Computed values

* Cu3K4O6 in Cm: r2SCAN meta-GGA ρ_calc 3.32 g/cm3, ΔE vs. competing phases 1 meV per atom, cohesive energy 3.67 eV per atom
* Fe2O3 in C2/m: HSE06+D3 calculated smallest direct gap 3.20 eV, ρ_calc 4.90 g/cm3; vs measured: Fe2O3 (corundum, R-3c): smallest direct gap 2.58 eV (photoelectrochemical spectral response); Fe2O3 (trigonal, R-3c): density 5240 kg/m³ (293 K)
* 1T-Gd2CCl2: r²SCAN+rVV10 ΔEf -1.8 eV per atom
* In2Se2S in Cm: HSE06 hybrid DFT calculated Eg 1.6 eV
* PtIr6B3 in R3m: DFT (PBEsol) calculated Eg 0.0 eV
* Cs2KInCl6 in Fm-3m: r²SCAN+rVV10 volume 32 Å³/atom
* InK3P2 in Ibam: r2SCAN meta-GGA calculated Eg 1.2 eV
* ZrBi2Cs2Se6 in P-31m: r²SCAN+rVV10 calculated smallest direct gap 1.74 eV
* LiC2N3 in Cmc21: r2SCAN meta-GGA shear modulus 244 GPa, Young's modulus 582 GPa
* TaScO4 in Pnc2: r2SCAN meta-GGA ΔEf -3.5 eV per atom
* Sn2SrP2 in R-3m: DFT (PBE) volume 27 Å³/atom
* Pt2NpGe2 in Fmmm: r2SCAN meta-GGA ΔEf -0.8 eV per atom